Simulation summary

InGaAl2S6 in Cm by GGA-PBE (remark: doubtful: it includes the strain energy of another functional's geometry) => ΔH_mix relative to GaAlS3 (Cm) and InAlS3 (Cm) -22.85 meV atom⁻¹